DFT results

compound, space group, method, remark, density of states within about 0.2 eV of the Fermi level [states/eV per atom], mean Fermi velocity [10⁵ m/s], spin polarisation near the Fermi level [%], shear modulus (Hill average) [GPa], Young's modulus (Hill average) [GPa], largest spin moment on one atom [μB]
VFeCoPt, #47, r2SCAN meta-GGA, doubtful, 0.520, 3.359, -85.95, 118.0, 291.7, 2.784